Calculated properties

Within HSE06@PBE, the (110) surface of cubic diamond (carbon) (H-terminated 13.8 Å slab) is found to have a calculated band gap of 2.71 eV. Measurements on bulk C (diamond, Fd-3m) find a band gap of 5.5 eV (298 K).
Within r2SCAN, the (10-10) surface of LiAuSn<sub>2</sub> intermetallic [P-3m1] (film thickness 11.3 Å) is found to have a calculated band gap of 0.00 eV.